GGA-PBEsol gives the (10-10) surface of La3CoAl3Si2 (P-62m) (12.2 Å film) an E_surf of 1.16 J/m².
BEEF-vdW predicts that the (110) face of monoclinic Y8Zn2In (C2/m, no. 12) (14.4 Å thick film) (remark: doubtful: it includes the strain energy of another functional's geometry) has an E_surf of 1.11 J/m².
r²SCAN gives neutral antisite scandium on the gallium sublattice (Sc_{Ga}) in tetragonal ScRu2Ga2 (P4/mbm, no. 127) (30-site supercell) (remark: doubtful: the cell's symmetry or starting geometry may have kept it from a lower structure) an avg. 1NN radial relaxation around the defect (+ outward, − inward) of 0.063 Å and a maximum host-atom displacement of 0.184 Å.
HSE12s gives MgAgAs-type ErPtSb a DOS within ~0.4 eV of EF of 0.019 states/eV per atom and a largest atomic spin magnetic moment of 3.029 Bohr magnetons.
r²SCAN predicts that the neutral carbon vacancy (Vac_{C}) in hexagonal MgV4GaC2 (P-6m2, no. 187) (32-site supercell) has an avg. 1NN radial relaxation around the defect (+ outward, − inward) of -0.068 Å and a maximum host-atom displacement of 0.115 Å.
optB88-vdW predicts that neutral interstitial selenium (Se_{i}) in rhombohedral Ni3InSnSe2 (R-3m, no. 166) (28 atoms per supercell, pure elements as reference) (remark: doubtful: it includes the strain energy of another functional's geometry) has a formation energy of 3.42 eV.
r2SCAN-L gives the neutral arsenic vacancy (V_{As}) (site 2 of 2) in hexagonal Y4As3Te (P6_3/mmc, no. 194) (48-site supercell) a DOS within ~0.4 eV of EF of 0.318 states/eV per atom.
rev-vdW-DF2 predicts that Ni substituting for Bi in rhombohedral Bi (R-3m) (1 in 32) has a DOS within ~0.4 eV of EF of 0.362 states/eV per atom.
GGA-PBEsol predicts that the (11-20) face of trigonal MnFe4Co (P3m1, no. 156) (6.1 Å thick film) (remark: doubtful) has a total magnetic moment per atom of 1.18 μB per atom.
HSE predicts that the (001) face of orthorhombic PbTe2 (Pnnm, no. 58) (9.5 Å thick film) (remark: doubtful: it includes the strain energy of another functional's geometry) has an E_surf of 0.15 J/m².
r²SCAN gives neutral antisite niobium on the zirconium sublattice (Nb_{Zr}) (site 4 of 4) in trigonal Zr4TiNbN6 (P3m1, no. 156) (48-site supercell) (remark: doubtful: the cells may differ in a second way, such as a distortion that only some of them made, so their differences needn't come from the stated change) a maximum host-atom displacement of 0.139 Å.
AM05 gives Bi substituting for Ti (6-fold site) in Ti3AlN2 (P63/mmc) (1 in 24) a DOS within ~0.4 eV of EF of 0.489 states/eV per atom.